DFT results

At the r2SCAN level, Ba2In5Mg3 (#115) shows an optical absorption per unit volume of a small spherical particle in water between 400 and 700 nm of 15 μm²/μm³ and an optical absorption per unit volume of a small spherical particle in water between 700 and 1350 nm of 5.4 μm²/μm³.